Computed values

According to r2SCAN+rVV10, NO on a suspended single layer of WS₂ (molecular adsorbate, areal density 0.72 nm⁻²) has a min. nonbonded d(N···S), N in adsorbate, S in surface of 3.16 angstrom and a largest change in N-O bond length on adsorption of 0.001 angstrom.